Compound  Symmetry  Functional  C_abs/V of a small sphere in water (400–700 nm) [μm²/μm³]  C_abs/V of a small sphere in water (700–1350 nm) [μm²/μm³]
InAu₄Ti₃  P4/mmm, #123  r2SCAN  18  5.2
ZnCu₃Pd₂  C2/m, #12  r2SCAN  23  4.2
ZnPtMnCr  F-43m, #216  r2SCAN  15  8.1
Zn₅Pt₄Y₂  Fmmm, #69  r2SCAN  20  5.0
Sr2Au4In5  Immm  r2SCAN  17  3.4
A-site-ordered perovskite Ru₄Cu₃LaO₁₂  -  r2SCAN  16  14
Ti4FeN2  Cmcm  r2SCAN  12  4.3
B33 nickel titanium  Cmcm, #63  r2SCAN  11  4.3
PtNb₃Ta₄  P4/mmm, #123  r2SCAN  13  3.8
Pt2Mo-type Ni₂Mo  -  r2SCAN  7.8  3.2
Ti₄GeAsN₂  P-6m2, #187  r2SCAN  15  5.3
CuTe2Se2  C2/c  r2SCAN+rVV10  12  4.7